DFT results

## US2I2 [C2/m]
r2SCAN+rVV10 results
maximum integrated spin magnetization within an atomic sphere: 1.95 μB

## Cs<sub>2</sub>Hg<sub>3</sub>Sn<sub>2</sub>S<sub>8</sub> [P-1]
r2SCAN+rVV10 shifted to the HSE06 gap results
long-wavelength refractive index: 2.30
optical permittivity ε<sub>opt</sub>: 5.30
n at 589 nm: 2.45
long-wavelength birefringence: 0.107
Δn(589 nm): 0.141
photon energy at which the direct absorption coefficient reaches 1 μm⁻¹: 2.86 eV

## SiTeSe [C2/m]
HSE results
theoretical energy gap including spin-orbit interaction: 0.00 eV

## VBi [Pmma]
r2SCAN+rVV10 results
⟨q<sub>Bader</sub>⟩(V): 0.40 e
⟨q<sub>Bader</sub>⟩(Bi): -0.40 e